Calculated properties

formula & case & theory & remark & reaction energy per molecule, averaged over the layer [eV] & adsorption reaction energy of the weakest-bound molecule in the layer (negative = exothermic) [eV] \\
\hline
bare Mo(110) & full inhibitor layer of butanoic acid (bound by nPrCOOH → C4H7O* + O* + ½ H2), 1.54 nm² cell, 3.9 molecules per nm² & RPBE//r²SCAN+rVV10 & r2SCAN+rVV10 missed its lab check on layers' densities and losses; the first product reacted further & -1.70 & -0.64 \\